First-principles data

wurtzite AlN [P63mc], Ca on Al's site next to a vacancy of N, charge +1, spin 1/2, about Cs symmetry, nucleus: Al with 3 N at 1.82 to 1.85 Å, with the most spin, mean of 2 alike
functional: hybrid DFT (HSE06)
²⁷Al nuclear quadrupole coupling constant (NQCC): 21.8 MHz
EFG asymmetry parameter η: 0.21
net spin within the atom's Voronoi cell: 0.244 electrons
PAW-sphere s spin population of the atom: 0.010 electrons
local p-channel spin population (PAW-sphere projection): 0.037 electrons
d-orbital spin population in the atom's PAW sphere: 0.010 electrons